Task: estimate the DFT (r2SCAN) result for MgScTi2CN3 (P4/mmm).
Answer: formation enthalpy -1.45 eV per atom

Q: What does r2SCAN+rVV10 give for the (100) facet of SnInScHgS6 (P2/c, #13)?
A: The ionization potential is 5.93 eV.